First-principles data

transition-state theory on rev-vdW-DF2//r²SCAN+rVV10 gives the reaction BuPO3H2 → O2P(OH)Bu* + H* (by O-H scission, opening one of the surface's Si-O bonds; BuPO3H2 = butylphosphonic acid) on methylated amorphous SiO2 (a model of SiOCH), with 2.8 Si-CH3 and 1.4 OH per nm² (1.45 nm² cell, gas at 10 Pa) (remark: this method missed its lab check on sticking probabilities; a lower path may exist; one patch of a glass that a learned potential made; the product can fall back, so it assumes a further step that takes 1 s; the slab may have a lower form; with estimated vibrations) a common logarithm of the net per-site reaction rate in s⁻¹ at 150 °C, competition from other reactions ignored of -10.7, a common logarithm of the net per-site reaction rate in s⁻¹ at 250 °C, competition from other reactions ignored of -11.8, a common logarithm of the net per-site reaction rate in s⁻¹ at 350 °C, competition from other reactions ignored of -12.6 and a common logarithm of the net per-site reaction rate in s⁻¹ at 450 °C, competition from other reactions ignored of -13.2. transition-state theory on optB88-vdW//r²SCAN+rVV10 predicts that the reaction HfCp(NMe2)3 → C11H22HfN3* + H* (by C-H scission; HfCp(NMe2)3 = (cyclopentadienyl)tris(dimethylamido)hafnium) at a full inhibitor layer of ethanol (bound by EtOH → C2H5O* + ½ H2; 4.7 per nm²), less one molecule per cell, on clean Cu(111) surface (1.48 nm² supercell, gas pressure 10 Pa) (remark: not checked against measurements; assumes that the H is carried off; the inhibitors move aside, over an unknown barrier; with estimated vibrations) has a common logarithm of the net per-site reaction rate in s⁻¹ at 150 °C, competition from other reactions ignored of -5.4, a common logarithm of the net per-site reaction rate in s⁻¹ at 250 °C, competition from other reactions ignored of -4.9 and a common logarithm of the net per-site reaction rate in s⁻¹ at 350 °C, competition from other reactions ignored of -4.5. transition-state theory on HSE06-D3(BJ)//r²SCAN+rVV10 predicts that the reaction aniline → NHPh* + H* (by N-H scission, opening one of the surface's Si-N bonds) on Si₃N₄ (amorphous, 4.3 F and 4.3 NH per nm² of surface) (1.16 nm² supercell, gas pressure 10 Pa) (remark: r2SCAN+rVV10 missed its lab check on sticking probabilities; its edge-sharing tetrahedra may be unusually reactive; one patch of a glass that a learned potential made; the product can fall back, so it assumes a further step that takes 1 s; the slab has a lower form) has a common logarithm of the net per-site reaction rate in s⁻¹ at 150 °C, competition from other reactions ignored of -4.3, a common logarithm of the net per-site reaction rate in s⁻¹ at 250 °C, competition from other reactions ignored of -3.7, a common logarithm of the net per-site reaction rate in s⁻¹ at 350 °C, competition from other reactions ignored of -4.1 and a common logarithm of the net per-site reaction rate in s⁻¹ at 450 °C, competition from other reactions ignored of -5.3. transition-state theory on rev-vdW-DF2//r²SCAN+rVV10 gives the reaction Hf(OtBu)4 → Hf(OtBu)3* + OtBu* (Hf(OtBu)4 = tetrakis(tert-butoxo)hafnium) at a full inhibitor layer of butanethiol (bound by BuSH → C4H9S* + ½ H2; 5.7 per nm²), less one molecule per cell, on clean Ru(0001) surface (1.57 nm² supercell, gas pressure 10 Pa) (remark: not checked against measurements; from a constrained structure, not a true saddle; the final products' energy is unknown; the inhibitors move aside, over an unknown barrier; with estimated vibrations) a common logarithm of the net per-site reaction rate in s⁻¹ at 150 °C, competition from other reactions ignored of -80.5, a common logarithm of the net per-site reaction rate in s⁻¹ at 250 °C, competition from other reactions ignored of -66.2 and a common logarithm of the net per-site reaction rate in s⁻¹ at 350 °C, competition from other reactions ignored of -56.4. transition-state theory on optB88-vdW//r²SCAN+rVV10 predicts that the reaction SiMe3(NMe2) → SiMe3* + NMe2* (with further changes of bonds; SiMe3(NMe2) = (dimethylamino)trimethylsilane) on hydroxyl-covered (-111) face of monoclinic-phase HfO₂ with 2.3 singly coordinated and 2.3 bridging OH species per nm² (1.31 nm² supercell, gas pressure 10 Pa) (remark: r2SCAN+rVV10 missed its lab check on sticking probabilities; a lower path may exist; other bonds change too; with estimated vibrations) has a common logarithm of the net per-site reaction rate in s⁻¹ at 150 °C, competition from other reactions ignored of -4.8, a common logarithm of the net per-site reaction rate in s⁻¹ at 250 °C, competition from other reactions ignored of -4.5, a common logarithm of the net per-site reaction rate in s⁻¹ at 350 °C, competition from other reactions ignored of -4.3 and a common logarithm of the net per-site reaction rate in s⁻¹ at 450 °C, competition from other reactions ignored of -4.1. transition-state theory on rev-vdW-DF2//r²SCAN+rVV10 predicts that the reaction MoCl5 → MoCl4* + Cl* at a full inhibitor layer of 1-octanethiol (bound by OctSH + OH* → C8H17S* + H2O; 4.5 per nm²), less one molecule per cell, on amorphous Al₂O₃ with 7.2 OH/nm² (1.11 nm² supercell, gas pressure 10 Pa) (remark: not checked against measurements; a product has no bond to the surface, and might desorb; a surface atom is drawn up, over an unknown barrier; from a constrained structure, not a true saddle; one patch of a glass that a learned potential made; the product can fall back, so it assumes a further step that takes 1 s; the slab has a lower form; with estimated vibrations) has a common logarithm of the net per-site reaction rate in s⁻¹ at 250 °C, competition from other reactions ignored of -11.7, a common logarithm of the net per-site reaction rate in s⁻¹ at 400 °C, competition from other reactions ignored of -12.2 and a common logarithm of the net per-site reaction rate in s⁻¹ at 550 °C, competition from other reactions ignored of -12.5. transition-state theory on rev-vdW-DF2//r²SCAN+rVV10 predicts that the reaction C2H5O* + H2O → EtOH + OH* at a full inhibitor layer of ethanol (bound by EtOH → C2H5O* + ½ H2; 6.7 per nm²) on bare W(110) (1.48 nm² cell, gas at 10 Pa) (remark: r2SCAN+rVV10 missed its lab check on layers' densities and losses; includes a rearrangement of the surface; the loss may only thin the layer) has a common logarithm of the net per-site reaction rate in s⁻¹ at 150 °C, competition from other reactions ignored of 4.2, a common logarithm of the net per-site reaction rate in s⁻¹ at 250 °C, competition from other reactions ignored of 3.6, a common logarithm of the net per-site reaction rate in s⁻¹ at 350 °C, competition from other reactions ignored of 3.0 and a common logarithm of the net per-site reaction rate in s⁻¹ at 450 °C, competition from other reactions ignored of 2.7. transition-state theory on optB88-vdW//r²SCAN+rVV10 gives the reaction AcOH → C2H3O* + O* + H* (in which further bonds part too; AcOH = acetic acid) on clean Mo(110) surface (1.12 nm² supercell, gas pressure 10 Pa) (remark: r2SCAN+rVV10 missed its lab check on sticking probabilities; other bonds change too; the adsorbed molecule has a nearly broken bond) a common logarithm of the net per-site reaction rate in s⁻¹ at 150 °C, competition from other reactions ignored of 4.5, a common logarithm of the net per-site reaction rate in s⁻¹ at 250 °C, competition from other reactions ignored of 4.5, a common logarithm of the net per-site reaction rate in s⁻¹ at 350 °C, competition from other reactions ignored of 4.4 and a common logarithm of the net per-site reaction rate in s⁻¹ at 450 °C, competition from other reactions ignored of 4.4.